DFT results

formula, symmetry, system, theory, calculated VBM–CBM gap [eV]
NbNi2, I4/mmm, "(001)-oriented surface, 3.9 Å film", MS1, 0.00